Computed values

r²SCAN+rVV10 run on a free-standing (001) film of 6 cation layers cut from polar orthorhombic (Pca21) HfO2, polar axis c, with 2 HF taken up on each face per 26 Å² cell, faces named by its polarization as cut (remark: not checked against measurements; the film left that phase as it relaxed, and what it became depends on the search) finished: (d_1,2 − d_bulk)/d_bulk for cation planes numbered from the +P face = 10.7 %, (d_2,3 − d_bulk)/d_bulk for cation planes numbered from the +P face = -8.0 %, (d_3,4 − d_bulk)/d_bulk for cation planes numbered from the +P face = 11.8 %, (d_4,5 − d_bulk)/d_bulk for cation planes numbered from the +P face = -8.1 %, (d_5,6 − d_bulk)/d_bulk for cation planes numbered from the +P face = 10.9 %